DFT results

DD-PBE0 on HSE06 geometries predicts that a Zr_Al-N_i pair in AlN (aluminum nitride) (charge +1, spin 1/2, about C1 symmetry, nucleus: N with 4 Al at 1.86 to 1.90 Å, 3.73 Å from the atom with the most spin) has a ¹⁴N isotropic hyperfine coupling constant of 5.45 MHz, a nitrogen-14 anisotropic hyperfine parameter (A∥ − a)/2 of 1.45 MHz, an e²Qq/h (¹⁴N) of -0.55 MHz and a Voronoi atomic spin population ρ of 0.025 electrons.
r²SCAN+rVV10//rev-vdW-DF2 gives SiH3CH3 adsorbed on Si-terminated MnP-type RhSi(011) (axes b < a < c) precovered with 8.8 Cl per nm² (1.58 nm² cell) (remark: the same calculation in rev-vdW-DF2 missed its lab check on clean surfaces; a pose with a barely broken bond is lower; an adsorbed state may be short-lived; it binds differently on the clean surface) a shift in adsorption energy vs. the clean surface (positive if weaker) of 0.32 eV.
PW6B95-D3(BJ)//ωB97X-D3(BJ) predicts that the WO(NH2)3F···NH3 precursor complex on the gas-phase protolysis pathway to WO(NH2)4 + HF (2S+1 = 1) (remark: not checked against measurements) has an enthalpy relative to the separated reactants at 298 K of -21.8 kJ/mol.
rev-vdW-DF2 predicts that dissociation of adsorbed Si3H8 into SiH3SiHSiH3* and H* on Si-terminated Mo3Si(110) bearing 3.0 CO per nm² (slab area 1.35 × 10⁻¹⁴ cm² per cell) has a Si-H bond length in the transition state (breaking bond) of 2.11 Å, an absolute value of the transition-state imaginary frequency, frozen slab of 439 1/cm, a total net Bader charge of the adsorbed species in the TS geometry of -0.46 e and a ZPE(TS) − ZPE(reactant state) of -0.06 eV.
rev-vdW-DF2 gives the band of the symmetric C-H stretch of CH3 bonded to Si (the lower in wavenumber of 2 such; one mode per cell) at the reacting site after the step SiMe2(NMe2)2 → SiMe2(NMe2)* + NMe2* on bare monoclinic HfO2(-111) (1.3 nm² cell) (remark: such values missed their lab check in r2SCAN+rVV10; the product may have lower forms) a harm. freq. of 2891 1/cm.
ωB97M-V/SMD//B3LYP-D4 predicts that OH⁻-induced Si–Si cleavage of SiH(SiH3)2-SiH3 in water (cluster model for Si) (microsolvated with 1 extra H2O, 1 mol·L⁻¹ etchant, associative (via adduct)) (remark: this method missed its lab check; the change with temperature is unreliable; with so few waters the barrier may be far off) has a Δ‡G at 80 °C (greatest increase from the reactants or any preceding local minimum) of 40.5 kJ/mol and a log10(k_Eyring/s⁻¹) per bond at 80 °C with 1 mol/L etchant of 6.9.
r2SCAN predicts that O on P's site next to O on P's site in zinc-blende GaP (space group F-43m) (charge -2, atom: O with 3 Ga at 1.88 to 2.01 Å, part of the defect) has a ground-state Bader charge of O of -1.17 e.
DD-PBE0 on HSE06 geometries gives Co_Ti in rutile (titanium dioxide) (charge 0, spin 1/2, about C1 symmetry, nucleus: O with 3 Ti at 1.92 to 2.01 Å, 4.05 Å from the atom with the most spin) (remark: a lower, rearranged state exists) an isotropic ¹⁷O hyperfine constant A_iso of -0.44 MHz, a ¹⁷O dipolar hyperfine coupling T (A∥ = a_iso + 2T) of -0.72 MHz and a Voronoi atomic spin population ρ of 0.004 electrons.
B3LYP-D4/C-PCM with no outer waters predicts that aqueous [Ir(C2O4)(H2O)4]⁺ (octahedral, singlet, ligand bound by 2 carboxyl O; ligand, in any protonation state: oxalate) has an Ir–O(carboxyl) distance of 2.019 Å, a distance from Ir to the nearest coordinated water oxygen of 2.065 Å and a longest Ir–OH2 bond length of 2.098 Å.
all-electron r²SCAN ΔSCF on r²SCAN+rVV10 geometries predicts that an F atom (bonded to C; one of 8 alike) of gaseous octafluorocyclobutane (C4F8) (single molecule in vacuum) has a F 1s binding energy shift relative to F bonded to H in gas-phase HF of 0.40 eV.
rev-vdW-DF2//r²SCAN+rVV10 predicts that the reaction In(NMe3)* + NMe3(g) → In(NMe3)2* at a top In atom (originally bonded to 6 F) on (01-12) surface of InF3 (periodic surface cell, 1.17 nm² in area) (remark: not checked against measurements; a state may be metastable) has an energy of reaction for ligand uptake of 0.34 eV.
rev-vdW-DF2 predicts that the reaction Ni(iPr-dad)2* → Ni(iPr-dad)* + iPr-dad* on Al/Ni-terminated NiAl(110) precovered with 0.6 iPr-dad per nm² (1.64 nm² cell, iPr-dad: 1,4-diisopropyl-1,4-diazabutadiene) (remark: this method missed its lab check on clean surfaces' barriers; the path may rise further; only an estimate, as no saddle converged) has an activation energy (E_a) relative to the adsorbed reactant state of 1.19 eV.